First-principles data

formula	symmetry	theory	result
LaAgIn3	C2/m	DFT (r2SCAN)	reflectance (450 nm) 65 %; reflectance (550 nm) 66 %; reflectance (633 nm) 66 %; reflectance (650 nm) 66 %
YbPtP	P-6m2	DFT (r2SCAN)	volume 19 Å³/atom
YTbNa2Se4	P2/m, no. 10	r²SCAN+rVV10	formation energy -2.0 eV/atom
MnZr4Se8	C2/m	DFT (r2SCAN)	largest spin moment within a sphere 4.18 μB
Cu3CaSr2O6	P4/mmm, no. 123	DFT (r2SCAN)	formation energy -1.9 eV/atom
Mg4Sb2O9	P-3c1	DFT (r2SCAN)	bulk over shear modulus 1.71; longitudinal sound speed 7.47 km/s; transverse sound speed 4.28 km/s; mean sound speed 4.76 km/s; Debye temperature 642 K; minimum lattice thermal conductivity 1.8 W/(m K)
BiNa2Cs4As	P-6m2, no. 187	r²SCAN+rVV10 shifted to the HSE06 gap	calculated onset above band gap 0.38 eV; onset of direct absorption at 10 per μm 1.72 eV; direct absorption at 589 nm 35 per μm; efficiency of an ideal solar cell 0.5 μm thick by direct absorption 18.2 %
Sn6Sr2Ba	P6/mmm, no. 191	DFT (r2SCAN)	interband ε2 (0.5 eV) 31; interband ε2 (0.75 eV) 53; interband ε2 (1 eV) 24; interband ε2 (1.25 eV) 16; interband ε2 (1.5 eV) 18; interband ε2 (2 eV) 18
Nb6ZrK2Cl18	R-3, no. 148	DFT (r2SCAN)	electrons per atom (filled shells, Cl 3p) 5.4; band centre from the valence band top (filled shells, Cl 3p) -5.56 eV
PdYF5	P-1, no. 2	DFT (r2SCAN)	mean Bader charge (Y) 2.43 e; mean Bader charge (Pd) 1.18 e; mean Bader charge (F) -0.72 e
Al2Zn3Ca	P6/mmm, no. 191	DFT (r2SCAN)	interband ε2 (0.5 eV) 32; interband ε2 (0.75 eV) 44; interband ε2 (1 eV) 52; interband ε2 (1.25 eV) 47; interband ε2 (1.5 eV) 39; interband ε2 (2 eV) 34
CaCuGe3	C2/m	DFT (r2SCAN)	resistivity times mean free path along worst axis 54.8 ×10⁻¹⁶ Ω m²
GaFeMnTi	F-43m, no. 216	DFT (r2SCAN)	mean Bader charge (Ti) 1.09 e; mean Bader charge (Mn) -0.09 e; mean Bader charge (Fe) -0.51 e; mean Bader charge (Ga) -0.49 e
SnAg4Ba2Sb3	P-4m2, no. 115	r²SCAN+rVV10	permittivity at 633 nm (ε1) 7.3; permittivity at 633 nm (ε2) 8.9
C7H4N2O2	P2_12_12_1, no. 19	r²SCAN+rVV10	electron mass (along a) 1.8 m_e; electron mass (along b) 3.7 m_e
Rh4Fe3Ti	P4/mmm, no. 123	DFT (r2SCAN)	unscreened plasma energy of free electrons 3.66 eV; least unscreened plasma energy over polarisations 3.14 eV; lowest plasmon 9.34 eV; sunlight absorbed by an opaque piece 41 %; daylight through a 10 nm film 10 %; width of hyperbolic range 0.00 eV
NbAuCs2S4	Fddd, no. 70	r²SCAN+rVV10	energy above hull 14 meV/atom; cohesive energy 4.23 eV/atom; density 4.62 g/cm³; formation energy with spin-orbit coupling -1.179 eV/atom
PtLi4	I4/m, no. 87	DFT (r2SCAN)	nearest neighbours (Li–Li) 2.58 Å; nearest neighbours (Li–Pt) 2.67 Å
ScSAt	Pmmn, no. 59	r²SCAN+rVV10	mean electron effective mass 1.60 m_e
RbAcS2O8	P-1, no. 2	DFT (r2SCAN)	electron density of states mass 0.50 m_e; effective density of conduction states at 300 K 8.9e+18 per cm³; distance to the next conduction band 0.61 eV; hole mass 18 m_e; hole density of states mass 14 m_e; effective density of valence states at 300 K 1.3e+21 per cm³
IrK2Br4F2	C2/m, no. 12	r²SCAN+rVV10	electron density of states mass 12 m_e; effective density of conduction states at 300 K 1e+21 per cm³; distance to the next conduction band of its spin 1.47 eV; hole mass 3.3 m_e; hole density of states mass 2.8 m_e; effective density of valence states at 300 K 1.2e+20 per cm³
FeLiRb2H6	P-3m1, no. 164	hybrid DFT (HSE06)	calculated least direct gap 3.52 eV
HgRb2I2Cl2	P2_1/m, no. 11	r²SCAN+rVV10	mean Bader charge (Rb) 0.85 e; mean Bader charge (Hg) 0.55 e; mean Bader charge (I) -0.42 e; mean Bader charge (Cl) -0.71 e
K3PaGe2Se6	C2/m	r²SCAN+rVV10	distance to the next valence band 0.52 eV